DFT results

α-cristobalite SiO2(101) surface with a single-silanol density of 4.9 nm⁻², reaction O-Hf(C5H5)(NMe2)2* + H2O + H2O → O-Hf(C5H5)(NMe2)(OH)* + HNMe2 + H2O (co-reactant's ligand exchange; following O-H* + HfCp(NMe2)3 → O-Hf(C5H5)(NMe2)2* + HNMe2; the grafted Hf is bonded to one O of the surface), surface supercell of 1.63 nm² by HSE06-D3(BJ)//r2SCAN+rVV10 (remark: not checked against measurements) → E_ads of both co-adsorbed molecules before reaction (negative if bound) -0.48 eV, reaction energy with both reactants and products at infinite separation -0.51 eV, reaction energy for the lowest-energy site found, between separated reactants and separated products -0.60 eV, reaction energy excluding product desorption (separated reactants to adsorbed products) -1.32 eV, total desorption energy of the two gaseous products 0.81 eV